DFT results

formula; space group; case; theory; remark; calculated E_gap [eV]; observed
InGaAl2N4; Pm; -; HSEsol; -; 2.87; -
cubic zirconium oxide; Fm-3m; -; PBE0@PBE; -; 6.07; band gap = 5.8 eV (cubic fluorite, indirect)
Mo3VS8; P-6m2; -; PBE; -; 0.00; -
InScO3; C2/m; pressurized to 10 GPa; HSEsol; -; 4.77; -
2H-CuAlO2; P63/mmc; at 4 GPa; LDA; -; 2.27; -
K5CuS3; P-62m; in the unit cell of K5NaS3; r2SCAN; -; 0.86; -
GeSiO4; C2; +4.5% (001) biaxial strain; PBEsol+D3(BJ); -; 4.20; -
tetragonal perovskite barium titanium oxide; -; -0.75% (001) biaxial strain; GW (G0W0 from PBEsol); -; 3.48; unstrained BaTiO3 (P4mm): band gap = 3.1 eV (single crystal)
willemite-II trisilicon tetranitride; -; [001] axis strained uniaxially by -1%; PBE; -; 4.03; unstrained Si3N4 (amorphous): band gap = 5.0 eV (stoichiometric)
Li4SiGeO6; Cm; -; HSE06@PBE; -; 6.09; -
Ge3Si; P3m1; -; SCAN; doubtful: so small a gap may close between the k-points; 0.09; -
Sn3PtS7Se; R3m; [0001] axis strained uniaxially by +1%; HSE06@PBE; -; 1.52; -
InYAl2N4; P-42m; -; PBE; -; 1.38; -
Sn3GeO4; Cm; -; HSE06@PBE; -; 2.20; -
TiW2MoS8; P3m1; -3% uniaxial strain along [11-20]; optB88-vdW; -; 0.00; -
strontium tin oxide (SrSnO3); P4/mbm; +1.6% (001) biaxial strain; HSE06@PBE; -; 2.56; SrSnO3 (Pnma): optical gap = 3.88 eV (298 K, direct allowed, undoped sample, UV-visible absorption)